DFT results

formula, system, theory, remark, isotropic ¹¹¹Cd hyperfine coupling a [MHz], axial ¹¹¹Cd hyperfine coupling b (A∥ = a + 2b) [MHz]
wurtzite GaN, "cadmium substituting for gallium complexed with zinc substituting for gallium (Cd_Ga–Zn_Ga), charge -1, spin 1/2, about C1 symmetry, nucleus: Cd with 4 N at 2.15 to 2.22 Å, part of the defect, 2.22 Å from the atom with the most spin", HSE, the isotropic part lacks core polarization, 298, -43.1